Simulation summary

Task: estimate the r2SCAN result for an O atom (bonded to 4 Zn; 3.39 Å from the defect) at an O vacancy (charge 0; the missing O was bonded to 4 Zn; nearest metals Zn at 1.6 Å, Zn at 1.8 Å, Zn at 1.9 Å, Zn at 2.1 Å and Zn at 3.5 Å) in amorphous ternary oxide containing indium and zinc in a mole ratio of 1 to 3 (remark: not checked against measurements; a learned potential made the glass; with the core hole its sign may differ).
Answer: initial-state oxygen 1s core-electron binding energy minus its mean value in the film without defects -0.41 eV and initial-state contribution to the O 1s binding energy shift, referenced to the same atom with no defect present -0.04 eV

Task: estimate the CCSD(T)//ωB97X-D3(BJ) result for the gas-phase dissociative ionization e⁻ + InMe3(NHMe2) → InMe2(NHMe2) + CH3⁺ + 2 e⁻ (remark: not checked against measurements).
Answer: reaction threshold energy from thermochemistry at 0 K 12.67 eV